DFT results

bond-switching model of amorphous SiO₂ at normal density, reaction Si-O + H2O → Si-OH + H-O of one molecule with one Si-O bond, scission of a representative 1.61 Å bond, with 4 O around the attacked silicon and 2 Si subtending 166° at the leaving oxygen
functional: r2SCAN+rVV10
remark: the glass is a bond-switching model; other bonds change too; the attacked bond doesn't fully break
ZPE correction to the reaction energy (from the gas-phase molecule and pristine glass): 0.13 eV

F-covered monoclinic HfO₂(1̄11), 18.3 F atoms/nm², ligand transfer F* + AlCl3 → Cl* + AlFCl2, which hands Cl to a top Hf atom (originally bonded to 5 F and 3 O), periodic surface cell, 1.31 nm² in area
functional: r2SCAN+rVV10
remark: other bonds change too; the starting site has a lower form; the surface is metastable, as it has a lower form
ZPE(separated products) − ZPE(separated reactants): 0.00 eV

silicon (001)-2x1 passivated with chlorine except at the sites involved, reaction In(CH3)3(g) → In(CH3)2* + CH3* (dissociative adsorption) at the two atoms of one dimer (bare Si and bare Si), simulation box cross-sectional area: 2.36 nm2
functional: r2SCAN+rVV10
zero-point correction to the reaction energy (from the separated reactants to the product): 0.11 eV

dimerized Si₀.₅Ge₀.₅(100)-(2×1) with all dimer atoms singly capped by hydrogen, etch step (*Ge)SiH3 → *GeH + SiH2(g) (SiH2 leaving; once the site has reacted with 2 H2), cleaving the 1.48 and 2.39 Å bonds of the Si initially bound to H (1.48, 1.48, 1.49 Å) and Ge (2.39 Å), 1.22 nm² slab cell
functional: r2SCAN+rVV10
remark: may include the relief of strain in an etched pit; one random arrangement of the alloy
zero-point correction to the reaction energy (to the separated products): -0.17 eV

Si₄₄O₆₆ model of amorphous SiOₓ with x = 1.5, reaction Si-O + H2O → Si-OH + H-O of one molecule with one Si-O bond, scission of a representative 1.6 Å bond, with 4 O around the attacked silicon and 2 Si subtending 156° at the leaving oxygen
functional: r2SCAN+rVV10
remark: the glass is a bond-switching model; the attacked bond doesn't fully break
ZPE correction to the reaction energy (from the gas-phase molecule and pristine glass): 0.13 eV

clean (101̄0) surface of ruthenium, etch step ClF3(g) → Cl (on 2 Ru) + F (on 1 Ru) + 2 F (each on 2 Ru) (ClF3 breaking its Cl-F bond), periodic surface cell, 0.92 nm² in area
functional: r2SCAN+rVV10
remark: r2SCAN+rVV10's magnetism here may be an artefact
zero-point energy correction to the reaction energy, from separated reactants to product: -0.02 eV

fluorinated monoclinic ZrO2(-111), with 18.0 F per nm², etch step *ZrF4 + HF(g) → *ZrF4-F + H (on 1 O) (HF splitting its H-F bond), at a site with one Zr that starts bonded to O at 1.97, O at 1.99, O at 2.24, F at 2.02, F at 2.07, F at 2.16 and F at 2.36 Å, 1.33 nm² cell
functional: r2SCAN+rVV10
remark: the product is barely a minimum; the surface is metastable, as it has a lower form
ZPE correction to the reaction energy (separated reactants → product): 0.11 eV

Ir(111) with a terrace Cl coverage of 1.0 nm⁻², etch step *IrCl2 + *Cl → IrCl3(g) (the Ir is an adatom, and takes Cl from the terrace), periodic surface cell, 1.02 nm² in area
functional: r2SCAN+rVV10
remark: other bonds change too; the initial surface has a lower form; the open-shell product is less sure
zero-point correction to the reaction energy to the separated products: -0.02 eV

W(110) with a terrace Br coverage of 0.9 nm⁻², etch step *WBr3 + *Br → WBr4(g) (the W is an adatom, and takes Br from the terrace), periodic surface cell, 1.13 nm² in area
functional: r2SCAN+rVV10
remark: the initial surface has a lower form; the open-shell product is less sure
zero-point correction to the reaction energy to the separated products: -0.02 eV

amorphous Si3N4 with 4.3 NH2 and 4.3 NH per nm², etch step (*N)2(*NH)Si(NH2) + H2O(g) → (*N)2(*NH)Si(OH) + NH3(g) (H2O replacing NH2), at the Si that starts bonded to N at 1.71, N at 1.71, N at 1.81 and N at 1.85 Å, whose 1.71 Å bond breaks, 1.16 nm² cell
functional: r2SCAN+rVV10
remark: its edge-sharing tetrahedra may be unusually reactive; one patch of a glass that a learned potential made; one site of one small amorphous model; other bonds change too; the surface is metastable, as it has a lower form
zero-point vibrational energy (ZPVE) correction to the reaction energy, with reactants and products at infinite separation: -0.02 eV

pristine amorphous InGaZnO₄ surface, etch step *Zn + *OH + HBr(g) → *Zn-Br + H2O(g) (HBr turning OH into H2O, with its Br going to Zn; once the site has reacted with 1 HBr), periodic surface cell, 1.16 nm² in area
functional: r2SCAN+rVV10
remark: one patch of a glass that a learned potential made
ZPE(separated products) − ZPE(separated reactants): 0.05 eV

fluorinated alpha-Al₂O₃(0001), 15.3 F/nm², ligand transfer F* + SiCl4 → Cl* + SiFCl3, which hands Cl to a top Al atom (originally bonded to 3 O and 3 F; already with 1 Cl in place of as many F), periodic surface cell, 1.37 nm² in area
functional: r2SCAN+rVV10
remark: a surface atom is also pulled from its site; the product has a lower form
ZPE(separated products) − ZPE(separated reactants): -0.02 eV

otherwise H-passivated 4H-SiC(112̄0), reaction C2H2(g) → C2H2* (addition to dangling bonds; one C atom bonds to each site) at two top atoms that surface each other across a trough (bare Si and bare C), slab model with a 1.07 nm² lateral cell
functional: r2SCAN+rVV10
zero-point energy correction to the reaction energy from the separated reactants to the product: 0.20 eV

clean GaSb(110), reaction Al (adatom) + Ga (top layer) → Al (top layer) + Ga (adatom) (an adatom's exchange into the top layer), 1.58 nm² cell
functional: r2SCAN+rVV10
ΔZPE of reaction: 0.00 eV

otherwise H-terminated Si(001)-(2×1) with one Sb atom as the dimer partner of the first atom, reaction Cl* + H* → HCl(g) (recombinative desorption) at neighbouring atoms of two dimers in one row (Si-Cl and Si-H), hydrogen-free antimony atom, 2.36 nm² lateral cell
functional: r2SCAN+rVV10
zero-point energy correction to the reaction energy to the separated products: -0.08 eV

biaxially strained (−1.5%) clean Si(001)-(2×1), reaction Pb (adatom) + Si (top layer) → Pb (top layer) + Si (adatom) (an adatom's exchange into the top layer), slab model with a 2.29 nm² lateral cell
functional: r2SCAN+rVV10
ΔZPE of reaction: -0.01 eV